DFT results

## ZnSnSb2 in I-42d, (101) surface
r2SCAN+rVV10 results
surface energy: 0.71 J/m2

## (001)-oriented HfNbC2 surface in I41/amd, #141
r2SCAN results
surface energy: 1.67 J/m2

## (001)-oriented AgSnTe2 surface in P4/mmm, #123
r2SCAN+rVV10 results
surface energy: 0.39 J/m2

## (100)-oriented Fe8Ga2Si surface in C2/m, #12
r2SCAN results
surface energy: 1.96 J/m2

## (0001)-oriented Pd5GeSb surface in P63cm, #185
r2SCAN results
surface energy: 1.21 J/m2

## (11-21)-oriented Rb2Sc2In2O7 surface in P-31m, #162
r2SCAN results
surface energy: 0.97 J/m2

## FeAl2O4 in Fd-3m, (100) surface
r2SCAN results
remark: may be polar
surface energy: 1.49 J/m2

## Sm3NiSi2 in Pnma, (101) surface, no spin
PBEsol results
surface energy: 1.01 J/m2

## (110)-oriented Y12Ni6Zn surface in Im-3, #204
r2SCAN results
surface energy: 1.10 J/m2

## (011)-oriented Sr2CdAs2 surface in Cmc21, #36
r2SCAN results
surface energy: 0.72 J/m2

## (21-31)-oriented Tm3NiRhIn4 surface in P-6, #174, nonmagnetic calculation
r2SCAN+rVV10 results
surface energy: 1.53 J/m2

## rutile (titanium(IV) oxide), (110) slab
r2SCAN results
surface energy: 0.79 J/m2
measured: TiO2 (rutile, P42/mnm): mean surface energy = 2.2 J/m² (anhydrous surface)

## (100)-oriented Hf3ZrO surface in P-1, #2
r2SCAN results
surface energy: 2.18 J/m2

## (001)-oriented ordered CuInTe0.5S1.5 surface in C2, #5
r2SCAN results
surface energy: 0.43 J/m2

## (010)-oriented Bi4MgO9 surface in P2/c, #13
r2SCAN results
surface energy: 0.50 J/m2

## (301)-oriented Ba3GeO5 surface in I4/mcm, #140
r2SCAN results
remark: perhaps lowered by a distortion
surface energy: 0.86 J/m2

## (10-2)-oriented YSbO4 surface in P-1, #2
r2SCAN results
surface energy: 1.39 J/m2

## (201)-oriented Sc3Se2S2 surface in C2/m, #12
r2SCAN+rVV10 results
surface energy: 0.73 J/m2

## (310)-oriented La5IrS4 surface in I4/m, #87
r2SCAN results
surface energy: 0.65 J/m2

## (101)-oriented Cu2MgGeTe4 surface in I-42m, #121
r2SCAN+rVV10 results
surface energy: 0.54 J/m2

## mullite-type Al5O6(BO3), (011) slab
r2SCAN results
remark: may be polar
surface energy: 1.64 J/m2

## (111)-oriented Zr4AlGe surface in I422, #97
r2SCAN results
surface energy: 2.00 J/m2

## (10-5)-oriented ordered Rb0.8Na0.2TaO3 surface in Pm, #6
r2SCAN results
surface energy: 0.75 J/m2

## (110)-oriented zinc blende ZnO surface
r2SCAN results
surface energy: 1.15 J/m2